Simulation summary

Task: estimate the HSE06 on r²SCAN geometries result for an O atom (bonded to 1 In, 1 Ga and 2 Zn; 3.57 Å from the defect) at interstitial H (charge -1; as H on metal; nearest metals Zn at 1.7 Å, Zn at 1.7 Å, Ga at 2.8 Å, Zn at 3.4 Å and Ga at 3.5 Å) in a-InGaZnO$_4$ (remark: such values missed their lab check; a learned potential made the glass; usually not the lowest form at this charge; includes a lasting rearrangement of the glass).
Answer: ¹⁷O quadrupolar coupling constant C_Q 3.02 MHz